First-principles data

formula & space group & experimental value & method & result \\
\hline
MgAgAs-type HfNiSn & - & - & r²SCAN+rVV10 & bulk modulus 142 GPa \\
Mg$_{21}$Ta$_{10}$N$_{30}$ (magnesium tantalum nitride) & No. 1 & - & r²SCAN & magnetic moment 0.00 μB per atom \\
NaO$_2$ (sodium oxide) & No. 58 & density 2.25 g/cm³ (marcasite type (III), below -77 C) & r²SCAN & density 2.31 g/cm³; energy above competing phases -30 meV/atom; cohesive energy 3.11 eV/atom \\
LiPa3O8 & Pm-3m & - & r²SCAN & bulk modulus 195 GPa \\
Lu8Si8O27 & P1 & - & r²SCAN & formation energy -3.40 eV per atom \\
Ti$_2$MoTc$_2$Co intermetallic & No. 164 & - & r²SCAN & magnetic moment 0.19 μB per atom \\
NbPt & P4/nmm & - & r²SCAN & volume 16.4 Å³ per atom \\
ScZr$_2$Al intermetallic & No. 123 & - & r²SCAN with the RPA's correction & mean energy of a set of vacancies with the RPA's correction 2.12 eV \\